First-principles data

Within HSE06, Cs2NiF5 (P4/mmm) is found to have a highest spin moment of any atom of 0.884 Bohr magnetons.
Within PBEsol+SOC, Cs₄RhO₄ (C2/m, No. 12) is found to have a highest spin moment of any atom of 1.521 Bohr magnetons and a largest magnitude of the atomic orbital moment μL of 0.092 Bohr magnetons.
O (P4₁2₁2, No. 92) (pressure: 6 GPa) was studied in LDA (remark: doubtful: it relaxed to a cell whose proportions differ from the given one's by over 8%), where its highest spin moment of any atom equals 0.466 Bohr magnetons.
Experimentally, MnO (R-3m) has an ordered moment of 4.7 μB (NaCl type, rhombohedrally distorted, for Mn). MnO (R-3m) was studied in PBEsol+U, where its highest spin moment of any atom equals 4.427 Bohr magnetons.